DFT results

formula & space group & method & result \\
\hline
La3NiCu & C2/m & r²SCAN & La 5d PDOS per atom integrated over occupied states 2.4; occupied La 5d band center relative to the Fermi level -1.49 eV; La 4f PDOS per atom integrated over occupied states 0.1; occupied La 4f band center relative to the Fermi level -1.33 eV; Ni 3d PDOS per atom integrated over occupied states 8.8; occupied Ni 3d band center relative to the Fermi level -2.04 eV \\
half-Heusler TiNiSn & F-43m & r2SCAN + SOC & r²SCAN energy gap with spin-orbit interaction 0.54 eV \\